Computed values

Q: What does GGA-PBEsol give for the band of the rock of CH3 bonded to N (the 2nd highest in wavenumber of 3 such; one mode per cell) at the reacting site after the step O-H* + Mo(NtBu)2(NMe2)2 → O-Mo(NtBu)2(NMe2)* + HNMe2 on α-cristobalite SiO2(101) surface with 4.9 single silanol groups per nm² (simulation cell of 1.6 nm²) (remark: such values missed their lab check in r2SCAN+rVV10; the product may have lower forms)?
A: The ν̃_harm is 1092 cm-1.